Calculated properties

With r2SCAN, we obtain for an O atom (neighbours Zn at 1.85 Å (which has 3 O), Ga at 1.92 Å (4 O), Zn at 2.14 Å (4 O), In at 2.41 Å (6 O); 1.92 Å from the defect) at an O vacancy (charge +2; the missing O was bonded to 1 Ga and 2 Zn; nearest metals Zn at 2.0 Å, Zn at 2.0 Å, Ga at 2.6 Å, Ga at 2.9 Å and In at 3.7 Å) in glassy InGaZnO4 (remark: such values missed their lab check; a learned potential made the glass; includes a lasting rearrangement of the glass) a C_Q (e²qQ/h) of ¹⁷O of -3.87 MHz and an asymmetry parameter of the nuclear quadrupole interaction of 0.65.
Calculations on an O atom (bonded to 1 In, 1 Ga and 2 Zn at 1.85 to 2.24 Å) in amorphous In-Ga-Zn-O (In:Ga:Zn = 4:2:3) (defect-free, melt-quenched sample 5) with HSE06 on r2SCAN geometries (remark: such values missed their lab check; a learned potential made the glass) yield a C_Q (e²qQ/h) of ¹⁷O of -2.52 MHz.
Calculations on an O atom (bonded to 2 In and 2 Zn; 3.48 Å from the defect) at interstitial H (charge -1; as a hydroxyl; nearest metals In at 2.7 Å, In at 2.7 Å, In at 2.9 Å, In at 3.1 Å and Zn at 3.1 Å) in amorphous ternary oxide containing indium and zinc in a mole ratio of 1 to 1 with HSE06 on r2SCAN geometries (remark: such values missed their lab check; a learned potential made the glass; it may ionize in a larger cell; metals trap two of the electrons, and in HSE06 such forms are almost never as stable as charge +1; includes a lasting rearrangement of the glass) yield a C_Q (e²qQ/h) of ¹⁷O of -3.55 MHz.
With r2SCAN, we obtain for an O atom (bonded to 2 Ga and 1 Zn; 3.82 Å from the defect) at interstitial H (charge +1; as a hydroxyl; nearest metals Zn at 2.3 Å, Zn at 2.4 Å, Zn at 2.5 Å, Zn at 2.8 Å and Zn at 3.2 Å) in amorphous ternary oxide containing gallium and zinc in a mole ratio of 1 to 1 (remark: such values missed their lab check; a learned potential made the glass) a C_Q (e²qQ/h) of ¹⁷O of 5.30 MHz and an asymmetry parameter of the nuclear quadrupole interaction of 0.47.